First-principles data

At the RPBE + dilute-defect thermodynamics level, an added Zr atom in ZrSi (Cmcm) (having taken the site of one Si, which it pushed off) (remark: not checked against measurements; may not be converged with the cell's size) shows an E_f,eff (low T, stoichiometric composition) of 7.71 eV. According to r2SCAN+rVV10//rev-vdW-DF2, Ni(iPr-dad)2 adsorbed on Ni/Si-terminated NiSi(111) precovered with 2.6 H per nm² (1.54 nm² cell, iPr-dad: 1,4-diisopropyl-1,4-diazabutadiene) (remark: the same calculation in rev-vdW-DF2 missed its lab check on clean surfaces) has a ΔE_ads (negative for stable adsorption) of -1.44 eV. At the DFT-HSE06 level, an Al_Zr-N_O pair in ordered Hf0.5Zr0.5O2 (Pc, no. 7) (polar orthorhombic phase, Hf and Zr in alternate (001) planes, charge +1, spin 1/2, on the O site with 1 Hf and 2 Zr at a mean 2.11 Å, about C1 symmetry, nucleus: Hf with 6 O at 2.03 to 2.20 Å and 1 N at 2.34 Å, 2.34 Å from the atom with the most spin) (remark: the isotropic part lacks core polarization) shows an isotropic hyperfine coupling constant of ¹⁷⁷Hf of -15.8 MHz and a ¹⁷⁷Hf dipolar HFC A_dip (A∥ = A_iso + 2A_dip) of -0.66 MHz. At the r2SCAN molecular dynamics level, one impact of a neutral 15 eV Ar atom on GaN(0001) with 75% of a monolayer of Cl, counted per top Ga atom (0° incidence (along the normal), aimed 0.1 Å from the top Ga atom, passing an Cl 1.8 Å above the top at 1.78 Å and another Cl 1.8 Å above the top at 1.85 Å, slab temperature 0 K) (remark: one trajectory, not a mean) shows an Ar projectile depth at deepest penetration (from the topmost host atom, positive downward) of -1.44 Å, a distance of closest approach between the projectile and any Cl atom of 2.15 Å, a distance of closest approach between the projectile and any Ga atom of 1.92 Å, a distance of closest approach between the projectile and any N atom of 2.62 Å, an energy of the most energetic N recoil in the target of 0.09 eV and an energy of the most energetic Ga recoil in the target of 1.70 eV. According to DFT-r2SCAN, an O atom (bonded to 3 In; 3.02 Å from the defect) at an O vacancy holding two H (charge 0; as two H on metals; the missing O was bonded to 2 In, 1 Ga and 1 Zn; nearest metals In at 2.0 Å, Ga at 2.3 Å, Zn at 2.6 Å, In at 2.6 Å and Zn at 3.5 Å) in low-density amorphous InGaZnO4 (4.75 g/cm³) (remark: not checked against measurements; a learned potential made the glass; includes a lasting rearrangement of the glass; with the core hole its sign may differ) has an initial-state ΔBE(O 1s) vs. the O mean in the defect-free film of -0.30 eV and an initial-state contribution to the O 1s binding energy shift, referenced to the same atom with no defect present of 0.27 eV. According to RPBE//r2SCAN+rVV10, the reaction Al(CH3)2* → AlCH3* + CH3* (decomposition of an adsorbed fragment; the group's CH3 moves to a surface Ge atom that is three or more bonds from its site, and its Al atom bonds to a surface Ge atom that is bonded to its site) at neighbouring atoms of two dimers in one row (Ge-Al(CH3)2 and Ge-CH3) on otherwise bare Ge(001)-(2×1) (A = 2.56 nm² per surface cell) (remark: r2SCAN+rVV10 missed its lab check on barriers; a higher saddle may lie on the way; may be too high, as neighbouring dimers tilt alike at a saddle; the surface rearranged as it relaxed) has an Ea (relative to an intermediate) of 0.67 eV and a ΔE‡_rev (referenced to an intermediate) of 0.66 eV. At the DFT-PBEsol level, a single W adatom at a close-packed step of Pt(100) (remark: the same calculation in r2SCAN+rVV10 missed its lab check on metal adatoms; the adatom is metastable, as it's lower once it enters or rearranges the surface) shows an adatom binding energy at the foot of the step, relative to the free atom (negative if bound) of -8.793 eV. According to RPBE on r2SCAN geometries, Re_i migration in Ti2N (P4_2/mnm, no. 136) (remark: not checked against measurements; a lower, disordered structure isn't counted) has a migration energy along [001] of 0.18 eV, a migration barrier in all three dimensions of 0.92 eV and a formation energy of the highest transition state for Re migration, referenced to bulk Re of 6.05 eV.